When Tb2Ti2O7 (space group Fd-3m) is calculated with r2SCAN, the √⟨u²⟩ per Cartesian component for Tb at 298 K is 0.113 Å, the √⟨u²⟩ per Cartesian component for Ti at 298 K is 0.106 Å and the √⟨u²⟩ per Cartesian component for O at 298 K is 0.076 Å. We ran r2SCAN on monoclinic MgZn<sub>2</sub>As<sub>2</sub>O<sub>8</sub> (space group P2<sub>1</sub>/c) and found that its √⟨u²⟩ per Cartesian component for Mg at 298 K is 0.088 Å, its √⟨u²⟩ per Cartesian component for Zn at 298 K is 0.096 Å, its √⟨u²⟩ per Cartesian component for As at 298 K is 0.079 Å and its √⟨u²⟩ per Cartesian component for O at 298 K is 0.102 Å. We ran r²SCAN+rVV10 on tetragonal AlGaCu<sub>2</sub>Te<sub>4</sub> (space group I-42m) and found that its √⟨u²⟩ per Cartesian component for Cu at 298 K is 0.125 Å, its √⟨u²⟩ per Cartesian component for Ga at 298 K is 0.107 Å, its √⟨u²⟩ per Cartesian component for Al at 298 K is 0.106 Å and its √⟨u²⟩ per Cartesian component for Te at 298 K is 0.101 Å. When monoclinic CrSrF<sub>5</sub> (space group C2/c) is calculated with r²SCAN+U, the √⟨u²⟩ per Cartesian component for Sr at 298 K is 0.091 Å, the √⟨u²⟩ per Cartesian component for Cr at 298 K is 0.082 Å and the √⟨u²⟩ per Cartesian component for F at 298 K is 0.157 Å. We ran r2SCAN on Be2TeSe (space group P-4m2) and found that its √⟨u²⟩ per Cartesian component for Be at 298 K is 0.096 Å, its √⟨u²⟩ per Cartesian component for Te at 298 K is 0.078 Å and its √⟨u²⟩ per Cartesian component for Se at 298 K is 0.079 Å. We ran r2SCAN on trigonal Mo<sub>2</sub>C (space group P-3m1) and found that its √⟨u²⟩ per Cartesian component for Mo at 298 K is 0.052 Å and its √⟨u²⟩ per Cartesian component for C at 298 K is 0.062 Å. When rhombohedral TaAg<sub>3</sub>Se<sub>3</sub>S (space group R3m) is calculated with r²SCAN+rVV10, the √⟨u²⟩ per Cartesian component for Ag at 298 K is 0.191 Å, the √⟨u²⟩ per Cartesian component for Ta at 298 K is 0.115 Å, the √⟨u²⟩ per Cartesian component for Se at 298 K is 0.154 Å and the √⟨u²⟩ per Cartesian component for S at 298 K is 0.150 Å. We ran r²SCAN+U on pyrochlore FeF<sub>3</sub> and found that its √⟨u²⟩ per Cartesian component for Fe at 298 K is 0.086 Å and its √⟨u²⟩ per Cartesian component for F at 298 K is 0.119 Å. When CaGaB3O7 (space group Cmme) is calculated with r2SCAN, the √⟨u²⟩ per Cartesian component for Ca at 298 K is 0.091 Å, the √⟨u²⟩ per Cartesian component for Ga at 298 K is 0.058 Å, the √⟨u²⟩ per Cartesian component for B at 298 K is 0.060 Å and the √⟨u²⟩ per Cartesian component for O at 298 K is 0.064 Å. When orthorhombic AlBaH<sub>5</sub> (space group Pna2<sub>1</sub>) is calculated with r2SCAN, the √⟨u²⟩ per Cartesian component for Ba at 298 K is 0.108 Å, the √⟨u²⟩ per Cartesian component for Al at 298 K is 0.096 Å and the √⟨u²⟩ per Cartesian component for H at 298 K is 0.169 Å. We ran r2SCAN on monoclinic TcO<sub>2</sub> and found that its √⟨u²⟩ per Cartesian component for Tc at 298 K is 0.051 Å and its √⟨u²⟩ per Cartesian component for O at 298 K is 0.070 Å. When trigonal Be<sub>2</sub>MgAs<sub>2</sub> (space group P-3m1) is calculated with r2SCAN, the √⟨u²⟩ per Cartesian component for Mg at 298 K is 0.108 Å, the √⟨u²⟩ per Cartesian component for Be at 298 K is 0.100 Å and the √⟨u²⟩ per Cartesian component for As at 298 K is 0.079 Å. When monoclinic BiYO<sub>4</sub> (space group C2/c) is calculated with r2SCAN, the √⟨u²⟩ per Cartesian component for Y at 298 K is 0.067 Å, the √⟨u²⟩ per Cartesian component for Bi at 298 K is 0.064 Å and the √⟨u²⟩ per Cartesian component for O at 298 K is 0.084 Å. We ran r²SCAN+U on orthorhombic MnNaKO<sub>2</sub> (space group Cccm) and found that its √⟨u²⟩ per Cartesian component for K at 298 K is 0.157 Å, its √⟨u²⟩ per Cartesian component for Na at 298 K is 0.123 Å, its √⟨u²⟩ per Cartesian component for Mn at 298 K is 0.090 Å and its √⟨u²⟩ per Cartesian component for O at 298 K is 0.110 Å. We ran r²SCAN+rVV10 on triclinic MgBi<sub>2</sub>F<sub>12</sub> (space group P-1) and found that its √⟨u²⟩ per Cartesian component for Bi at 298 K is 0.099 Å, its √⟨u²⟩ per Cartesian component for Mg at 298 K is 0.105 Å and its √⟨u²⟩ per Cartesian component for F at 298 K is 0.133 Å. When half-Heusler SnAuHo is calculated with r2SCAN, the √⟨u²⟩ per Cartesian component for Ho at 298 K is 0.078 Å, the √⟨u²⟩ per Cartesian component for Au at 298 K is 0.083 Å and the √⟨u²⟩ per Cartesian component for Sn at 298 K is 0.077 Å. We ran r2SCAN on tetragonal Bi<sub>4</sub>Ni<sub>4</sub>ZrHf<sub>2</sub> (space group I-42m) and found that its √⟨u²⟩ per Cartesian component for Hf at 298 K is 0.067 Å, its √⟨u²⟩ per Cartesian component for Zr at 298 K is 0.068 Å, its √⟨u²⟩ per Cartesian component for Ni at 298 K is 0.075 Å and its √⟨u²⟩ per Cartesian component for Bi at 298 K is 0.073 Å. We ran r²SCAN+U on orthorhombic MnMg<sub>3</sub>O<sub>4</sub> (space group Pmmm) and found that its √⟨u²⟩ per Cartesian component for Mg at 298 K is 0.066 Å, its √⟨u²⟩ per Cartesian component for Mn at 298 K is 0.066 Å and its √⟨u²⟩ per Cartesian component for O at 298 K is 0.067 Å. We ran r²SCAN+rVV10 on tetragonal PdCs<sub>2</sub>I<sub>2</sub>Br<sub>4</sub> (space group I4/mmm) and found that its √⟨u²⟩ per Cartesian component for Cs at 298 K is 0.180 Å, its √⟨u²⟩ per Cartesian component for Pd at 298 K is 0.127 Å, its √⟨u²⟩ per Cartesian component for I at 298 K is 0.162 Å and its √⟨u²⟩ per Cartesian component for Br at 298 K is 0.158 Å. When monoclinic FeB<sub>4</sub>O<sub>7</sub> (space group P2<sub>1</sub>/m) is calculated with r²SCAN+U, the √⟨u²⟩ per Cartesian component for Fe at 298 K is 0.068 Å, the √⟨u²⟩ per Cartesian component for B at 298 K is 0.059 Å and the √⟨u²⟩ per Cartesian component for O at 298 K is 0.061 Å. When α-Bi<sub>2</sub>Se<sub>3</sub> is calculated with r²SCAN+rVV10, the √⟨u²⟩ per Cartesian component for Bi at 298 K is 0.114 Å and the √⟨u²⟩ per Cartesian component for Se at 298 K is 0.107 Å. When TiNiSb (space group F-43m) is calculated with r2SCAN, the √⟨u²⟩ per Cartesian component for Ti at 298 K is 0.079 Å, the √⟨u²⟩ per Cartesian component for Ni at 298 K is 0.085 Å and the √⟨u²⟩ per Cartesian component for Sb at 298 K is 0.072 Å. We ran r2SCAN on α-ThC<sub>2</sub> and found that its √⟨u²⟩ per Cartesian component for Th at 298 K is 0.069 Å and its √⟨u²⟩ per Cartesian component for C at 298 K is 0.082 Å. When orthorhombic SnCa<sub>2</sub>O<sub>4</sub> (space group Pbam) is calculated with r2SCAN, the √⟨u²⟩ per Cartesian component for Ca at 298 K is 0.073 Å, the √⟨u²⟩ per Cartesian component for Sn at 298 K is 0.058 Å and the √⟨u²⟩ per Cartesian component for O at 298 K is 0.075 Å.